Calculated properties

With r²SCAN + spin-orbit coupling, we obtain for barite-type O4SSr a spin splitting of the valence band of 0.00 meV, a linear-in-k valence-band spin-splitting parameter of 0.00 eV Å, a conduction-band spin splitting of 0.00 meV and a spin-splitting strength α in the conduction band of 0.00 eV Å.
With r²SCAN + spin-orbit coupling, we obtain for orthorhombic KO4SeTl (Cmcm) a spin splitting of the valence band of 0.00 meV, a linear-in-k valence-band spin-splitting parameter of 0.00 eV Å, a conduction-band spin splitting of 0.00 meV and a spin-splitting strength α in the conduction band of 0.00 eV Å.